[HSE06] TmTe5 in Cmcm (remark: 4f levels left out): calculated band gap E_g = 0.00 eV
[HSE06] MgHgZn2Se4 in I-42m: calculated band gap E_g = 1.94 eV
[HSE06] Au₂BrCl₃ in P1̄: calculated band gap E_g = 0.26 eV
[HSE06] AsTeSe₂ in P1: calculated band gap E_g = 1.02 eV
[r²SCAN] Sr₄Zn₃Ga in Pm: calculated band gap E_g = 0.00 eV
[r²SCAN] Zr₂NbH₆ in I4/mmm: calculated band gap E_g = 0.00 eV
[HSE06] MgBe₂N₂ in P3̄m1: calculated band gap E_g = 5.40 eV
[HSE06] lithium chromium titanate (LiCrTiO₄) in Imma: calculated band gap E_g = 3.52 eV
[HSE06] Mg₅ZnO₆ in C2/m: calculated band gap E_g = 5.50 eV
[HSE06] LiBeAs in P4/nmm: calculated band gap E_g = 1.58 eV
[HSE06] LaAgNb₂O₇ in P4/mmm: calculated band gap E_g = 2.40 eV
[r2SCANh] ScInS₃ in I4₁/amd: calculated band gap E_g = 2.47 eV